| formula | space group | case | measured | method | remark | result |
|---|---|---|---|---|---|---|
| BaCa3O12 | C2 | - | - | SevenNet-l3i5 (machine-learned potential) | - | lowest optical-branch frequency at the BZ center (negative for an imaginary mode) 70.27 cm^-1 |
| CaCoRh4P2 | #71 | cell parameters taken from SrCoRh4P2 | - | DFT-PBEsol | - | electronic density of states near the Fermi level (within about 0.2 eV) 0.627 states/eV per atom |
| C2H4N2O2 | #14 | at 3 GPa | - | DFT (LDA) | - | directional harmonic mean hole mass ⟨1/m_h*⟩⁻¹ 2.433 m_0 |
| AuScBrI3 | #1 | - | - | DFT-r2SCAN | - | computed direct gap E_g,dir 2.716 eV |
| Mg2ZrAg | #139 | - | - | PET-OMat-S (machine-learned potential) | - | C44 43.01 GPa; Poisson's ratio (Voigt–Reuss–Hill average) 0.324; polycrystalline longitudinal elastic wave velocity v_l 4.551 km/s; polycrystalline transverse sound velocity 2.324 km/s; Debye temperature from elastic constants 282.9 K |
| MgZnAsH | R-3m | - | - | MACE-MPA-0 (machine-learned potential) | without LO-TO splitting | highest Γ-point phonon frequency 1462 cm^-1 |
| AgSc4AlSe8 | #111 | - | - | DFT-PBEsol | without LO-TO splitting | highest Γ-point phonon frequency 351 cm^-1 |
| Sr2SnS3 | #12 | - | - | SevenNet-l3i5 (machine-learned potential) | - | formation energy from the elements -1.5 eV/atom |
| Fe5CoSi2 | #115 | - | - | DFT-PBEsol | - | lattice parameter a 3.907 Å; unit cell dimension c 5.527 Å; ρ 7.761 g/cm³; mean NN distance 2.386 Å |
| W4Ru5Ag | #12 | - | - | PET-MAD-S 1.6 (machine-learned potential) | - | formation energy from the elements 0.2 eV/atom |
| ScGe2SbTe5 | P3m1 | - | - | rev-vdW-DF2 | - | computed direct gap E_g,dir 0.423 eV |
| PtCu5Al4 | #156 | (0001) biaxial strain, ε = -3.6% | - | DFT-r2SCAN | - | total energy per atom referenced to zero strain 34.52 meV per atom; average in-plane stress (σ_xx + σ_yy)/2 (tensile > 0) -12.39 GPa |
| Ti8Pt | #139 | cell parameters taken from Hf8Pt | - | r²SCAN+D3(BJ)-ATM | - | electronic density of states near the Fermi level (within about 0.2 eV) 2.112 states/eV per atom |
| Mg4Nb2S9 | #176 | - | - | GW (G0W0@r²SCAN) | - | computed band gap E_g 2.7 eV |
| FrCsAu6Se4 | #12 | (010) biaxial strain, ε = +0.8% | - | DFT-PBEsol | - | computed direct gap E_g,dir 1.590 eV |
| 6R-TaSe2 | #160 | under uniaxial strain of -0.5% in the [11-20] direction | unstrained TaSe2 (phase not stated): band gap = 0 eV (a metal, no gap) | rVV10 | - | computed band gap E_g 0.0 eV |
| Co2Pt3Ni3 | #6 | - | - | EAM (force field) | - | G_VRH 56.16 GPa; Hill-averaged Young's modulus 154.3 GPa; Poisson's ratio (Voigt–Reuss–Hill average) 0.374; polycrystalline longitudinal elastic wave velocity v_l 4.309 km/s; polycrystalline transverse sound velocity 1.934 km/s; Debye temperature from elastic constants 282.5 K |
| SnSeO5 | #15 | - | - | DFT-HSE06 | - | computed band gap E_g 3.7 eV |
| Mo5Al2C2N | #166 | - | - | PET-OMat-S (machine-learned potential) | - | G_VRH 79.77 GPa; Hill-averaged Young's modulus 212.9 GPa; C11 287.9 GPa; C12 159.1 GPa; C13 177.6 GPa; C33 331.4 GPa |
| V3Mn2ReCo3Pt3 | #2 | (100) biaxial strain, ε = -0.75% | - | DFT-r2SCAN | doubtful | mean atomic volume 13 Å^3/atom |
| RuCo4Ir3 | #47 | - | - | DFT-PBEsol | - | electronic density of states near the Fermi level (within about 0.2 eV) 1.219 states/eV per atom; spin polarization P close to the Fermi level -6.03 %; largest local magnetic moment (spin contribution) 0.835 Bohr magnetons |
| LiBaSbICl5 | P1 | - | - | PET-OMat-S (machine-learned potential) | without LO-TO splitting | highest Γ-point phonon frequency 242 cm^-1 |
| YPtPO | P4/nmm | on the lattice of LaPtPO | - | DFT-PBEsol | - | computed band gap E_g 0.0 eV |
| Ta10Si6C | P-31m | - | - | vdW-DF3-opt1 | doubtful: it includes the strain energy of another functional's geometry | formation energy from the elements -0.6 eV/atom |